Calculated properties

DFT-PBEsol run on Cu7Pd3 (P-1), Ag atom occupying a Pd lattice site (Ag_Pd) (next to 12 Cu), 1 in 9 finished: substitution energy = 0.56 eV
DFT-PBEsol run on (110)-oriented Co2RhHf3 surface (P4/mmm), 8.9 Å film finished: work function = 4.06 eV